1. Si0.5Ge0.5(100)-2×1 with one H saturating the dangling bond of each dimer atom, etch step (*Ge)2(*SiH)Ge• + SF6(g) → (*Ge)2(*SiH)GeF + SF5(g) (the dangling bond taking F from SF6), simulation box with 1.22 nm² in-plane area: r2SCAN+rVV10 (remark: one random arrangement of the alloy) change Δp in the outward component of the cell's electric dipole moment from the starting surface to the activated complex -0.30 e Å, Hirshfeld charge of the reacting Ge in the TS 0.09 e, Hirshfeld charge of the reacting S in the TS 0.60 e, Hirshfeld charge of the reacting F in the TS -0.16 e, Δμ⊥ per cell (outward positive, post-step minus pre-step surface, any gas product gone) -0.21 e Å